Simulation summary

- MgYGe [Pnma, orthorhombic]: r2SCAN meta-GGA electrons per atom (filled shells, Y 4d) 2.3, band centre from the Fermi level (filled shells, Y 4d) -2.05 eV, electrons per atom (filled shells, Ge 4s) 1.5, band centre from the Fermi level (filled shells, Ge 4s) -8.92 eV, electrons per atom (filled shells, Ge 4p) 3.7, band centre from the Fermi level (filled shells, Ge 4p) -2.64 eV
- HgK2F6 [P-3m1, trigonal]: r2SCAN meta-GGA electrons per atom (filled shells, K 3p) 6.0, band centre from the valence band top (filled shells, K 3p) -9.88 eV, electrons per atom (filled shells, Hg 5d) 9.3, band centre from the valence band top (filled shells, Hg 5d) -5.65 eV, electrons per atom (filled shells, F 2p) 5.6, band centre from the valence band top (filled shells, F 2p) -1.82 eV
- Ga3PdRh4 [P4/mmm, tetragonal]: r2SCAN meta-GGA electrons per atom (filled shells, Ga 4p) 2.0, band centre from the Fermi level (filled shells, Ga 4p) -4.21 eV
- NbSiP [I4/mmm]: r2SCAN meta-GGA electrons per atom (filled shells, Nb 4d) 4.5, band centre from the Fermi level (filled shells, Nb 4d) -3.23 eV, electrons per atom (filled shells, Si 3p) 2.7, band centre from the Fermi level (filled shells, Si 3p) -4.89 eV, electrons per atom (filled shells, P 3p) 3.5, band centre from the Fermi level (filled shells, P 3p) -4.41 eV